First-principles data

Task: estimate the r²SCAN result for Ca₃PtAl₃Ge₂ (space group P-62m).
Answer: Ca 3d partial density of states at the Fermi level per eV per Ca atom 0.24, Pt 5d partial density of states at the Fermi level per eV per Pt atom 0.089, Al 3p partial density of states at the Fermi level per eV per Al atom 0.31, Ge 4s partial density of states at the Fermi level per eV per Ge atom 0.009 and Ge 4p partial density of states at the Fermi level per eV per Ge atom 0.36

Q: What does r²SCAN give for Sr₂MnPt₃Ge₄ (space group P-4m2)?
A: The Ge 4p orbital occupancy per atom is 3.1 and the occupied Ge 4p band center relative to the Fermi level is -3.30 eV.